Computed values

| compound | system | theory | remark | result |
|---|---|---|---|---|
| monoclinic gallia | magnesium-vacancy pair (Mg_{Ga}–V_{Ga}), Ga sites with 4 O ligands, mean bond length 1.84 Å, and 6 O ligands, mean bond length 2.00 Å, net spin moment 2 μB when the charge is -2 and 1 μB when it is -3, metastable geometry at charge -3 | DD-r2SCAN | the pair isn't bound at some charges; its two charges lie on unlike sites; such values missed their lab check | vertical emission energy if radiative (electron capture at charge -2) 0.68 eV; vertical photoionization energy (electron release from charge -3) 3.41 eV |
| fluorinated anatase TiO2(101), with 5.2 terminal F and 5.2 bridging F per nm², after adsorbing 3.4 HF per nm² | reaction HF(g) → HF(surface, split or whole), periodic surface cell, 1.16 nm² in area | RPBE//r2SCAN+rVV10 | not checked against measurements; a rebuilt layer, which a real surface needn't reach | mean reaction energy (from zero up to this coverage) -0.50 eV; mean reaction energy (from 1.7 per nm² up to this coverage) -0.58 eV |